mBEEF gives Pb2HgS2Cl2 in C2/m (remark: doubtful: it includes the strain energy of another functional's geometry) an energy of formation of -0.74 eV per atom.
rVV10 predicts that C$_{18}$H$_{12}$N$_2$Se$_2$ in C2 has an energy of formation of 0.02 eV per atom.
DFT (r2SCAN) predicts that a free-standing 2D crystal of GeSb$_4$Se$_8$Sn (remark: doubtful: it includes the strain energy of another functional's geometry) has an energy of formation of -0.24 eV per atom.
DFT-PBEsol gives Nb$_8$Ni$_3$Pt in C2/m a bulk modulus of 205 GPa.